DFT results

(101)-oriented YTOS surface [I4/mmm], 3.7 Å film by DFT-r2SCAN => ionization energy 6.10 eV
GaAl2AsSb2 [I-4m2], (100) surface, 6.4 Å film by DFT-r2SCAN => ionization energy 5.01 eV
(11-20)-oriented cesium strontium bromide surface [R-3], 8.1 Å film by BLYP => ionization energy 6.07 eV
PoSbBr [P3m1], sheet, 2 layers by TASK (remark: doubtful) => ionization energy 6.60 eV
InSbS4 [P2/m], sheet, 2 layers by r2SCAN+rVV10 => ionization energy 6.60 eV
CaBi2F8 (calcium bismuth fluoride), (100) slab, about 8 Å thick (on the ordered crystal's own axes) by DFT-HSE06 => ionization energy 9.26 eV
scandium aluminate, (010) slab, about 8 Å thick (on the ordered crystal's own axes), with Y for the outermost Sc by HISS+SOC => ionization energy 6.27 eV
In3Bi2SbTe9 [Cm], two-dimensional crystal, 2 layers by HISS+SOC (remark: doubtful) => ionization energy 5.42 eV
(10-10)-oriented yttrium fluoroselenide surface [P6_3/mmc], 10.5 Å film by vdW-DF-cx => ionization energy 6.16 eV
(110)-oriented ordered Ga0.5Al0.5Sb surface [I-42d], 17.4 Å film by BLYP => ionization energy 4.41 eV
(0001)-oriented alpha-quartz silicon dioxide surface [P3_221], 9.1 Å film by r2SCAN+rVV10 => ionization energy 8.70 eV; vs expt.: SiO2 (amorphous): ionisation energy 9.4 eV
CrPO5, two-dimensional crystal by r2SCAN+rVV10 => ionization energy 7.64 eV
Cs2SnHgBr6 (cesium tin mercury bromide) [R-3], (10-10) facet, 9.2 Å film by DFT-HSE06 (remark: doubtful: the cells may differ in a second way, such as a distortion that only some of them made, so their differences needn't come from the stated change) => ionization energy 6.44 eV
NiGeO3 [R-3], (11-20) surface, 7.4 Å film by DFT-HSE06 => ionization energy 8.01 eV
PtTeSe4 [P-1], two-dimensional crystal, 1 layer by HSEsol => ionization energy 5.66 eV
(010)-oriented SnPb3Se2Te2 surface [Cm], 4.4 Å film by DFT (LDA) => ionization energy 4.89 eV
(100)-oriented H2MnOCl2 surface [Pnma], 8.9 Å film by N12 => ionization energy 5.48 eV
Pt3S2Te2Se2, two-dimensional crystal by DFT-r2SCAN => ionization energy 5.34 eV
(100)-oriented ordered Ge0.4Si0.6 surface [C2/c], 8.7 Å film, hydrogen-capped by LAK => ionization energy 5.24 eV
FrInO2 (francium indium oxide) [I-42d], (110) facet, 6.7 Å film by DFT-HSE06 => ionization energy 5.16 eV
(110)-oriented ordered In0.5Ga0.5Sb surface [I-42d], 13.4 Å film by WC => ionization energy 4.42 eV
(100)-oriented NaCsPo surface [P4/nmm], 13.4 Å film by DFT-HSE06 => ionization energy 4.10 eV
(11-20)-oriented silver(I) chloride surface [R3m], 4.2 Å film by HISS => ionization energy 7.46 eV; vs expt.: AgCl (Fm-3m): ionisation energy 6 eV (photoemission threshold)
(001)-oriented ordered Sc0.75In0.25N surface [Pmmn], 12.7 Å film by DFT-HSE06 => ionization energy 4.70 eV
(100)-oriented HgCdOSe surface [Pca2_1], 10.0 Å film by r2SCAN+rVV10 => ionization energy 5.67 eV
(11-20)-oriented MgKSbCl6 surface [P312], 13.4 Å film by DFT-PBEsol => ionization energy 6.80 eV
(100)-oriented Zn2CdSSe2 surface [I-4m2], 10.0 Å film by BLYP => ionization energy 5.39 eV
AgSbS [Pnma], (100) surface, 18.5 Å film by DFT-r2SCAN => ionization energy 4.81 eV
Ra2TlTaO6 (radium thallium tantalum oxide) [Fm-3m], (110) facet, 6.0 Å film by DFT-r2SCAN => ionization energy 5.58 eV
La2Pd2O5 (lanthanum palladium oxide) [P4_2/m], (110) facet, 9.4 Å film by TASK => ionization energy 2.85 eV
HfSn4SSe9 [Cm], sheet, 2 layers by EV93 (remark: doubtful) => ionization energy 5.52 eV
Rb2CaZn2Se4 [C2/m], (010) surface, 4.1 Å film by DFT-r2SCAN => ionization energy 4.60 eV